DFT results

MoGe2 (space group P6_222) was studied in PBEsol+DMFT, where its largest lasting moment of a d shell in the paramagnet equals 0.084 μB, its largest instantaneous moment of a d shell equals 1.727 μB and its mass enhancement of the quasiparticles equals 1.075.